Calculated properties

r2SCAN+rVV10 gives the reaction B-C + H2O → B-OH + H-C of one molecule with one B-C bond in amorphous SiBCN with 8 at.% H (Si28B24N54C8H10 model) (one representative bond, d(B–C) = 1.61 Å, attacked B bound to 2 N + 1 C, leaving C to 1 B + 3 Si, angles to the bond at C = 102°, 110°, 132°) (remark: the glass is a bond-switching model; other bonds change too; this glass's gap and easiest reactions may be those of defects; a higher saddle may lie on the way) a ΔZPE‡ relative to the separated gas molecule and glass host of 0.02 eV.